Simulation summary

CuBiS2 [Pnma], -0.8% uniaxial strain along [001]; HSE06 hybrid DFT; calculated direct gap Eg,dir 1.459 eV; vs observed: unstrained CuBiS2 (Pnma): band gap = 1.65 eV
orthorhombic B2NP [Pmn2_1, orthorhombic], ε_[010] = -0.75%, uniaxial; GLLB-SC; calculated direct gap Eg,dir 1.164 eV
Mg2LaHgP3 [P63/mmc]; HSE06 hybrid DFT; calculated direct gap Eg,dir 0.471 eV; harmonic average of the effective mass of holes over crystal directions 0.070 mₑ; G_VRH 35.21 GPa; polycrystalline Young's modulus (Hill) 89.76 GPa; single-crystal elastic constant C11 137.5 GPa; single-crystal elastic constant C12 50.18 GPa
rhombohedral Ga4HgAs4Se [R3m, rhombohedral]; r2SCAN meta-GGA; calculated direct gap Eg,dir 0.504 eV
rhombohedral AuSr2O2Br [R-3m, rhombohedral], constrained to the Sr2AgO2Br lattice; r²SCAN+D4; calculated direct gap Eg,dir 3.087 eV
B1 strontium selenide; DFT (PBEsol); calculated direct gap Eg,dir 2.659 eV; vs observed: smallest direct gap = 4.47 eV (NaCl type, single crystal, 2 K, direct gap at X point)
monoclinic Y4MgSe7 [Cm, monoclinic]; r2SCAN meta-GGA (remark: doubtful: this method may have relaxed the cell to another structure than the given one); calculated direct gap Eg,dir 1.523 eV
tI16-B2CO; DD-RSH-CAM; calculated direct gap Eg,dir 5.791 eV
CsSrTlCl6 [P312]; HSE06 hybrid DFT; calculated direct gap Eg,dir 3.860 eV
zinc-blende gallium antimonide, under 3 GPa; HSE06 hybrid DFT; calculated direct gap Eg,dir 1.220 eV; vs observed: GaSb (zinc-blende, F-43m) at ambient pressure: band gap = 0.68 eV (direct)
orthorhombic tin selenide [Pnma, orthorhombic], [010], [100] shear strain component = +4.5%; HSE06 hybrid DFT; calculated direct gap Eg,dir 1.341 eV; vs observed: unstrained SnSe (Pnma): smallest direct gap = 1.3 eV
monoclinic ordered Hg0.5Cd0.5Se [Cm, monoclinic]; r²SCAN+D3(BJ)+SOC (remark: doubtful: the gap is so narrow that the bands may be crossed or inverted); calculated direct gap Eg,dir 0.095 eV
tetragonal copper aluminum diselenide [P4_2/m, tetragonal], +0.75% biaxial strain parallel to (001); r²SCANh; calculated direct gap Eg,dir 3.925 eV; strain energy 0.090 meV/atom; average of the two in-plane principal stresses (tension taken as positive) 0.165 GPa; vs observed: unstrained CuAlSe2 (chalcopyrite, I-42d): band gap = 2.71 eV
rhombohedral Bi2YNaO6 [R3, rhombohedral]; DD-RSH-CAM; calculated direct gap Eg,dir 2.369 eV
ZrAs2O6F2 [P-3m1], at 4 GPa; rVV10; calculated direct gap Eg,dir 3.231 eV
rhombohedral SrClBr [R-3m, rhombohedral], +1% biaxial strain parallel to (11-20); HSE06 hybrid DFT; calculated direct gap Eg,dir 6.138 eV